Relaxed structures from a DFT study of interstitial Zn at the As core of the Frank partial of vacancy type in GaAs (F-43m)

They can include metastable forms and reference structures, such as a clean host or a free molecule. Learned potentials proposed many of the starting structures, and made any amorphous part.

The defect in the dipole's cell (As308Ga308Zn), relaxed in r2SCAN:
617
Lattice="21.3215 -21.2769 -1.8854 20.0624 21.2769 1.9412 0 0 16.0337" pbc="T T T"
As 23.973 -11.879 0.049
Ga 26.291 -11.049 0.027
As 26.295 -8.591 0.029
Ga 28.542 -7.628 0.005
As 33.065 -7.455 0.021
Ga 7.868 -6.637 0.035
Ga 35.269 -6.26 0.043
As 28.517 -5.218 0.018
Ga 24.011 -4.547 0.039
As 7.904 -4.172 0.017
Ga 30.556 -3.887 0.028
As 35.274 -3.735 0.043
Ga 10.273 -3.648 0.026
Ga 3.349 -2.96 0.014
As 24.105 -2.112 0.044
Ga 29.547 -1.703 0.029
Ga 26.37 -1.231 0.021
As 3.472 -0.474 0.012
As 37.7 -0.353 0.048
As 19.107 -18.341 0.09
Ga 21.497 -17.58 0.094
As 21.589 -15.117 0.073
Ga 23.947 -14.342 0.062
Ga 16.949 -14.092 0.078
As 17.003 -11.625 0.076
Ga 19.348 -10.941 0.068
Ga 12.439 -10.39 0.076
As 19.379 -8.49 0.07
As 12.448 -7.937 0.087
Ga 21.701 -7.752 0.054
Ga 14.798 -7.323 0.089
As 21.708 -5.305 0.057
As 14.81 -4.868 0.106
Ga 17.169 -4.301 0.078
Ga 37.632 -2.85 0.05
As 17.215 -1.877 0.097
As 10.35 -1.181 0.103
Ga 19.539 -1.161 0.07
As 12.657 1.901 0.291
Ga 9.451 7.585 1.789
As 7.338 6.199 1.929
As 14.108 7.66 1.902
As 9.524 10.037 1.865
As 16.312 11.034 1.939
Ga 11.681 11.337 1.9
As 18.636 14.327 1.948
As 21.037 17.566 1.95
As 27.478 -11.796 2.042
Ga 29.693 -10.642 2.023
As 29.766 -8.176 2.03
Ga 25.153 -7.772 2.036
As 8.976 -7.556 2.049
Ga 31.891 -6.789 2.033
As 25.155 -5.321 2.038
Ga 27.415 -4.396 2.022
As 31.888 -4.28 2.033
As 4.482 -3.84 2.027
Ga 6.864 -3.174 2.011
Ga 34.05 -2.935 2.041
As 27.735 -1.964 2.026
Ga 22.984 -1.248 2.047
As 7.026 -0.641 1.98
As 34.06 -0.307 2.036
Ga 4.715 0.312 2.018
Ga 38.949 0.455 2.048
Ga 31.873 0.994 2.026
As 22.994 1.18 2.042
Ga 25.304 1.954 2.028
As 4.914 2.816 1.998
As 32.16 3.477 2.018
Ga 7.29 3.635 1.977
Ga 34.544 4.034 2.024
As 25.312 4.361 2.02
As 18.569 4.544 2.047
Ga 27.657 4.934 2.017
Ga 20.86 5.314 2.027
As 34.656 6.52 2.018
As 27.735 7.366 2.002
As 20.865 7.752 1.986
Ga 30.113 7.873 2.005
Ga 23.179 8.489 1.991
Ga 16.357 8.597 1.952
As 30.133 10.33 1.997
As 23.197 10.93 1.977
Ga 25.538 11.61 1.984
Ga 18.62 11.874 1.957
As 25.565 14.055 1.974
Ga 20.978 15.108 1.958
As 22.681 -18.408 2.109
Ga 17.938 -17.488 2.093
As 25.129 -15.15 2.076
As 18.065 -15.008 2.08
Ga 20.426 -14.276 2.077
Ga 27.474 -14.297 2.055
As 20.482 -11.812 2.067
As 13.547 -11.32 2.078
Ga 22.817 -11.046 2.055
Ga 15.896 -10.696 2.076
As 22.844 -8.587 2.052
As 15.916 -8.24 2.08
Ga 18.264 -7.605 2.071
Ga 11.344 -6.992 2.086
As 18.281 -5.165 2.078
As 11.341 -4.53 2.089
Ga 20.599 -4.447 2.061
Ga 13.688 -3.911 2.098
As 20.67 -2.008 2.065
As 13.665 -1.423 2.107
Ga 16.084 -1.041 2.114
As 16.159 1.36 2.108
Ga 18.46 2.118 2.073
Ga 14.046 5.271 2.11
Zn 10.374 -1.163 2.421
As 11.599 4.787 2.452
As 10.857 6.885 3.641
Ga 12.906 8.288 3.877
As 12.893 10.718 3.907
Ga 15.133 11.781 3.941
As 15.147 14.255 3.934
Ga 17.466 15.135 3.949
As 17.498 17.602 3.942
As 19.967 20.88 3.945
Ga 26.277 -11.045 4.045
As 26.284 -8.586 4.043
Ga 28.517 -7.594 4.024
As 33.075 -7.473 4.032
Ga 35.272 -6.263 4.049
As 28.503 -5.195 4.034
Ga 24.013 -4.547 4.043
As 7.885 -4.171 4.04
Ga 30.555 -3.885 4.036
As 35.275 -3.737 4.042
Ga 3.346 -2.962 4.031
As 24.108 -2.112 4.044
Ga 29.548 -1.701 4.016
Ga 26.373 -1.232 4.036
As 3.474 -0.476 4.026
As 37.7 -0.353 4.046
Ga 1.145 0.394 4.008
As 30.535 0.497 4.034
Ga 35.354 0.515 4.031
As 26.406 1.149 4.039
Ga 21.86 2.024 4.038
As 8.421 2.602 3.999
As 35.618 3.046 4.03
Ga 10.803 3.156 4.012
Ga 3.754 3.65 4.014
As 28.744 4.121 4.04
As 21.931 4.458 4.04
Ga 31.131 4.484 4.035
Ga 24.238 5.198 4.042
Ga 17.486 5.391 4.046
As 31.218 6.943 4.015
Ga 33.58 7.494 4.022
As 24.285 7.628 3.998
As 17.469 7.813 3.978
Ga 26.625 8.285 3.985
Ga 19.766 8.607 3.99
As 26.652 10.717 3.984
As 19.761 11.049 3.968
Ga 29.027 11.263 3.997
Ga 22.088 11.806 3.978
As 22.119 14.258 3.967
Ga 24.473 14.966 3.979
Ga 19.869 18.402 3.951
As 19.103 -18.342 4.102
Ga 21.493 -17.582 4.11
As 21.582 -15.118 4.085
Ga 23.938 -14.342 4.077
Ga 16.946 -14.099 4.08
As 23.962 -11.878 4.062
As 17.001 -11.632 4.072
Ga 19.347 -10.944 4.069
Ga 12.444 -10.378 4.078
As 19.38 -8.493 4.067
As 12.448 -7.923 4.088
Ga 21.702 -7.754 4.056
Ga 14.8 -7.319 4.075
Ga 7.862 -6.641 4.051
As 21.711 -5.308 4.056
As 14.81 -4.864 4.085
Ga 17.172 -4.305 4.086
Ga 37.632 -2.849 4.056
As 17.221 -1.881 4.103
Ga 19.544 -1.159 4.068
Ga 8.153 0.083 4.072
As 19.553 1.275 4.076
Ga 15.047 2.2 4.105
As 15.215 4.572 4.092
Ga 10.254 -3.659 4.156
Ga 12.634 -0.677 4.327
As 12.685 1.777 4.621
As 10.269 -1.22 4.76
Ga 28.619 1.831 4.793
As 9.622 9.841 5.828
Ga 29.73 -10.693 5.947
As 7.399 6.138 5.913
Ga 9.651 7.28 5.866
As 14.028 7.614 5.928
Ga 11.687 11.307 5.915
Ga 27.505 -14.329 6.041
As 27.496 -11.818 6.028
As 29.778 -8.211 5.997
Ga 25.146 -7.764 6.046
Ga 31.891 -6.795 6.03
As 25.151 -5.314 6.048
Ga 27.409 -4.384 6.038
As 31.889 -4.28 6.04
As 4.463 -3.855 6.039
Ga 34.067 -2.953 6.049
As 27.748 -1.956 6.037
Ga 22.985 -1.258 6.047
As 34.123 -0.339 6.045
Ga 4.691 0.308 6.05
Ga 31.935 0.873 6.035
As 22.948 1.17 6.039
Ga 25.229 1.915 6.03
As 4.976 2.803 6.017
As 32.157 3.413 6.026
Ga 34.529 4.024 6.031
As 25.355 4.343 6.026
Ga 27.684 5.067 6.022
Ga 20.826 5.303 6.044
As 34.653 6.511 6.024
As 27.721 7.463 6.01
As 20.87 7.743 5.995
Ga 30.117 7.892 6.013
Ga 23.184 8.487 6
Ga 16.292 8.557 5.97
As 30.14 10.344 6.006
As 23.196 10.926 5.985
As 16.297 11.008 5.952
Ga 25.541 11.589 5.995
Ga 18.607 11.86 5.968
As 25.563 14.039 5.987
As 18.629 14.317 5.958
Ga 20.972 15.101 5.969
As 21.034 17.562 5.959
As 22.692 -18.41 6.114
Ga 17.932 -17.486 6.101
As 25.143 -15.156 6.07
As 18.059 -15.005 6.088
Ga 20.419 -14.273 6.085
As 20.475 -11.809 6.076
As 13.544 -11.321 6.081
Ga 22.809 -11.041 6.064
Ga 15.897 -10.711 6.072
As 22.838 -8.583 6.061
As 15.919 -8.262 6.064
As 8.971 -7.569 6.061
Ga 18.265 -7.623 6.072
Ga 11.342 -7.024 6.107
As 18.29 -5.187 6.073
As 11.358 -4.584 6.141
Ga 20.603 -4.458 6.061
Ga 13.717 -4.037 6.131
Ga 6.84 -3.196 6.054
As 20.675 -2.023 6.059
Ga 16.139 -1.038 6.131
As 6.955 -0.68 6.071
Ga 38.939 0.454 6.056
As 16.112 1.373 6.147
Ga 18.439 2.11 6.093
Ga 7.404 3.597 6.053
As 18.523 4.54 6.073
Ga 13.993 5.199 6.079
As 13.781 -1.601 6.241
As 11.905 3.825 6.152
Ga 28.619 1.831 7.265
As 10.924 6.64 7.806
Ga 12.809 8.229 7.92
As 12.889 10.68 7.922
As 15.142 14.249 7.944
Ga 26.287 -11.046 8.03
As 26.289 -8.588 8.041
Ga 28.537 -7.624 8.01
As 33.069 -7.47 8.04
As 28.511 -5.215 8.031
As 7.904 -4.187 8.046
Ga 30.554 -3.888 8.042
Ga 3.339 -2.966 8.044
Ga 29.546 -1.703 8.045
Ga 26.372 -1.227 8.033
As 3.454 -0.479 8.047
Ga 8.361 0.027 8.022
Ga 1.136 0.394 8.02
As 30.533 0.497 8.033
As 26.407 1.153 8.024
As 35.615 3.045 8.037
Ga 3.777 3.643 8.013
As 28.743 4.123 8.009
As 21.938 4.453 8.038
Ga 31.13 4.484 8.015
Ga 24.243 5.196 8.013
As 31.217 6.941 8.015
Ga 33.578 7.494 8.023
As 24.281 7.625 8.01
As 17.458 7.796 7.979
Ga 26.622 8.28 8.031
Ga 19.756 8.592 7.989
As 26.646 10.71 8.011
As 19.754 11.037 7.975
Ga 29.02 11.255 8.009
Ga 15.119 11.769 7.95
Ga 22.08 11.796 7.986
As 22.11 14.247 7.976
Ga 24.462 14.956 7.989
Ga 17.461 15.132 7.958
As 17.494 17.601 7.95
Ga 19.866 18.401 7.961
As 19.961 20.879 7.953
As 19.103 -18.34 8.106
Ga 21.491 -17.58 8.108
As 21.583 -15.116 8.086
Ga 23.942 -14.341 8.069
Ga 16.945 -14.092 8.09
As 23.968 -11.876 8.06
As 16.998 -11.625 8.083
Ga 19.344 -10.943 8.08
Ga 12.434 -10.402 8.089
As 19.376 -8.493 8.078
As 12.448 -7.955 8.105
Ga 21.698 -7.752 8.066
Ga 14.815 -7.401 8.081
Ga 7.862 -6.641 8.061
Ga 35.269 -6.266 8.061
As 21.708 -5.307 8.066
As 14.852 -4.976 8.089
Ga 24.009 -4.545 8.052
Ga 17.191 -4.339 8.084
As 35.274 -3.739 8.061
Ga 10.258 -3.562 8.128
Ga 37.631 -2.851 8.068
As 24.109 -2.111 8.05
As 17.272 -1.918 8.097
Ga 19.581 -1.179 8.076
As 37.699 -0.355 8.065
Ga 35.353 0.514 8.059
As 19.603 1.255 8.06
Ga 21.895 2.018 8.056
As 8.581 2.625 8.065
As 15.102 4.552 8.136
Ga 17.399 5.371 8.072
Ga 12.535 -0.756 8.227
Ga 15.033 2.16 8.219
Ga 10.949 3.441 8.443
As 10.281 -1.249 8.816
As 12.703 1.645 8.947
Ga 9.565 7.447 9.682
As 9.569 9.941 9.85
As 7.399 6.145 9.922
As 14.095 7.672 9.924
Ga 11.683 11.314 9.913
Ga 27.478 -14.303 10.012
As 27.479 -11.801 10.034
Ga 29.7 -10.661 9.976
As 29.768 -8.19 10.021
Ga 25.148 -7.769 10.049
Ga 31.889 -6.794 10.041
Ga 27.41 -4.394 10.036
As 31.886 -4.283 10.047
As 4.474 -3.854 10.046
Ga 6.854 -3.176 10.036
As 27.73 -1.962 10.042
As 6.992 -0.675 10.003
Ga 4.726 0.297 10.046
Ga 31.87 0.994 10.043
Ga 25.319 1.952 10.045
As 4.983 2.8 10.024
As 32.157 3.476 10.035
Ga 7.42 3.569 10.038
Ga 34.541 4.033 10.039
As 25.315 4.359 10.035
Ga 27.658 4.93 10.033
Ga 20.84 5.309 10.036
As 34.653 6.519 10.031
As 27.733 7.362 10.018
As 20.855 7.746 10.006
Ga 30.111 7.868 10.022
Ga 23.171 8.482 10.01
Ga 16.343 8.588 9.981
As 30.128 10.322 10.015
As 23.19 10.922 9.995
As 16.31 11.028 9.96
Ga 25.53 11.604 10.004
Ga 18.616 11.868 9.976
As 25.559 14.045 9.996
As 18.632 14.322 9.966
Ga 20.973 15.102 9.978
As 21.03 17.561 9.969
As 22.68 -18.409 10.113
Ga 17.933 -17.483 10.107
As 25.129 -15.152 10.07
As 18.061 -15.002 10.096
Ga 20.422 -14.272 10.09
As 20.476 -11.808 10.084
As 13.547 -11.33 10.093
Ga 22.812 -11.042 10.067
Ga 15.899 -10.715 10.095
As 22.837 -8.584 10.068
As 15.923 -8.269 10.1
As 8.969 -7.574 10.069
Ga 18.267 -7.623 10.087
Ga 11.338 -7.02 10.111
As 25.149 -5.317 10.055
As 18.296 -5.187 10.092
As 11.345 -4.589 10.112
Ga 20.609 -4.458 10.077
Ga 13.723 -4.141 10.09
Ga 34.049 -2.937 10.057
As 20.698 -2.021 10.078
As 13.817 -1.743 10.075
Ga 23.005 -1.254 10.062
Ga 16.152 -1.109 10.106
As 34.058 -0.308 10.053
Ga 38.944 0.455 10.065
As 23.017 1.174 10.056
As 16.288 1.297 10.088
Ga 18.549 2.103 10.071
As 18.546 4.531 10.051
Ga 13.986 5.289 10.173
As 11.597 4.704 10.682
As 12.78 1.451 11.416
As 10.832 6.874 11.679
Ga 12.896 8.261 11.912
As 12.889 10.697 11.932
Ga 26.278 -11.045 12.042
Ga 28.521 -7.602 12.021
As 33.07 -7.471 12.047
As 28.503 -5.2 12.042
As 7.91 -4.162 12.046
Ga 30.552 -3.885 12.048
Ga 3.342 -2.967 12.044
Ga 29.544 -1.702 12.029
Ga 12.555 -0.907 11.988
As 3.459 -0.481 12.038
Ga 8.343 -0.021 11.98
Ga 1.139 0.393 12.024
Ga 35.352 0.516 12.048
Ga 15.09 2.108 12.013
As 35.615 3.048 12.046
Ga 3.757 3.646 11.998
As 21.932 4.454 12.044
As 31.216 6.938 12.033
Ga 33.578 7.488 12.038
As 24.283 7.623 12.013
As 17.449 7.783 12.001
Ga 26.622 8.278 12.001
Ga 19.748 8.59 12.012
As 26.645 10.707 12.001
As 19.75 11.034 11.987
Ga 29.018 11.253 12.016
Ga 15.127 11.768 11.96
Ga 22.077 11.795 11.997
As 15.143 14.245 11.953
As 22.11 14.246 11.986
Ga 24.462 14.959 11.999
Ga 17.462 15.128 11.967
As 17.494 17.597 11.96
Ga 19.864 18.399 11.97
As 19.958 20.877 11.963
As 19.1 -18.34 12.113
Ga 21.488 -17.58 12.112
As 21.583 -15.116 12.095
Ga 23.94 -14.339 12.076
Ga 16.946 -14.096 12.104
As 23.963 -11.875 12.071
As 17 -11.629 12.103
Ga 19.346 -10.943 12.092
Ga 12.444 -10.397 12.096
As 26.284 -8.586 12.052
As 19.377 -8.492 12.095
As 12.456 -7.954 12.103
Ga 21.701 -7.754 12.079
Ga 14.814 -7.37 12.111
Ga 7.867 -6.622 12.064
Ga 35.27 -6.264 12.065
As 21.709 -5.308 12.084
As 14.839 -4.938 12.123
Ga 24.012 -4.549 12.066
Ga 17.186 -4.334 12.1
As 35.273 -3.738 12.059
Ga 10.271 -3.549 12.109
Ga 37.63 -2.85 12.073
As 24.107 -2.114 12.072
As 17.277 -1.915 12.107
Ga 19.582 -1.174 12.082
Ga 26.372 -1.235 12.06
As 37.697 -0.354 12.065
As 30.532 0.497 12.053
As 26.401 1.146 12.066
As 19.601 1.26 12.087
Ga 21.893 2.02 12.054
As 8.559 2.539 12.063
As 28.742 4.116 12.057
As 15.196 4.498 12.099
Ga 31.128 4.481 12.053
Ga 24.238 5.195 12.053
Ga 17.46 5.355 12.063
Ga 11.027 2.953 12.296
As 10.319 -1.228 12.806
Ga 28.615 1.827 12.817
Ga 9.514 7.354 13.772
As 9.588 9.887 13.827
As 7.335 6.14 13.898
Ga 11.682 11.311 13.927
Ga 27.479 -14.307 14.045
As 27.483 -11.805 14.04
Ga 29.706 -10.667 13.959
As 29.772 -8.192 14.01
Ga 31.888 -6.784 14.043
As 4.484 -3.842 14.049
Ga 6.865 -3.154 14.048
As 13.791 -1.575 14.034
As 6.989 -0.634 14.009
Ga 4.708 0.307 14.035
As 4.948 2.806 14.007
As 32.156 3.413 14.045
Ga 7.363 3.586 14.003
Ga 34.529 4.024 14.05
As 25.351 4.34 14.041
Ga 27.68 5.062 14.039
As 34.653 6.512 14.043
As 13.992 7.509 13.953
As 27.718 7.458 14.026
As 20.876 7.741 14.009
Ga 30.113 7.887 14.031
Ga 16.258 8.516 13.992
Ga 23.187 8.488 14.015
As 30.137 10.337 14.023
As 23.197 10.927 14.002
As 16.28 10.977 13.971
Ga 25.542 11.592 14.01
Ga 18.593 11.843 13.986
As 25.568 14.041 14.002
As 18.621 14.304 13.975
Ga 20.965 15.094 13.985
As 21.029 17.555 13.977
As 22.676 -18.408 14.12
Ga 17.937 -17.485 14.118
As 25.129 -15.149 14.081
As 18.064 -15.004 14.108
Ga 20.426 -14.273 14.102
As 20.48 -11.809 14.096
As 13.546 -11.322 14.105
Ga 22.815 -11.044 14.081
Ga 15.897 -10.704 14.11
As 22.842 -8.585 14.081
As 15.917 -8.252 14.122
Ga 25.152 -7.77 14.063
As 8.977 -7.565 14.071
Ga 18.263 -7.616 14.103
Ga 11.353 -7.031 14.107
As 25.153 -5.318 14.068
As 18.284 -5.179 14.112
As 11.368 -4.6 14.08
Ga 20.599 -4.455 14.09
Ga 27.414 -4.394 14.055
As 31.887 -4.272 14.054
Ga 13.714 -4.01 14.116
Ga 34.066 -2.95 14.064
As 20.669 -2.019 14.1
As 27.748 -1.964 14.059
Ga 22.98 -1.258 14.078
Ga 16.148 -1.057 14.091
As 34.123 -0.336 14.062
Ga 38.938 0.456 14.073
Ga 31.933 0.873 14.053
As 22.94 1.17 14.075
As 16.139 1.353 14.084
Ga 25.223 1.912 14.059
Ga 18.452 2.108 14.069
As 18.546 4.536 14.075
Ga 14.018 5.069 14.137
Ga 20.841 5.301 14.051
As 12.057 3.507 14.502
Ga 28.617 1.83 15.289
As 10.662 6.917 15.83
Ga 12.695 -0.518 15.949
Ga 12.831 8.206 15.943
As 12.869 10.663 15.939
Ga 8.267 0.178 15.975
Ga 1.143 0.394 16.032
As 26.404 1.15 16.048
Ga 3.748 3.651 16
As 28.741 4.124 16.027
Ga 31.129 4.484 16.033
Ga 24.243 5.195 16.029
As 31.218 6.942 16.034
Ga 33.58 7.493 16.045
As 24.284 7.624 16.025
As 17.477 7.809 15.989
Ga 26.623 8.28 16.046
Ga 19.772 8.605 16.001
As 26.649 10.712 16.026
As 19.762 11.046 15.991
Ga 29.022 11.259 16.023
Ga 15.109 11.759 15.964
Ga 22.088 11.805 16.001
As 15.135 14.243 15.96
As 22.118 14.256 15.992
Ga 24.471 14.968 15.997
Ga 17.457 15.127 15.974
As 17.492 17.598 15.967
Ga 19.864 18.4 15.976
As 19.959 20.878 15.97
As 30.533 0.497 16.052
Ga 35.354 0.515 16.077
As 19.547 1.272 16.091
Ga 21.855 2.021 16.083
Ga 15.054 2.14 16.127
As 8.543 2.84 16.06
As 35.618 3.047 16.055
As 21.939 4.454 16.055
Ga 17.475 5.392 16.086
Ga 10.575 4.458 16.194
As 15.221 4.534 16.153
